Computed values

formula  symmetry  case  functional  formation energy [eV]
Ta2Ru  Cmcm, #63  neutral V_Ta (next to 4 Ru and 10 Ta), Ru-rich case, periodic cell with 36 atoms  GGA-PBEsol  2.25
Y4SnBi2  I-42d, #122  neutral C_i, 28-atom cell, chemical potentials of the pure elements  r2SCAN+rVV10  0.94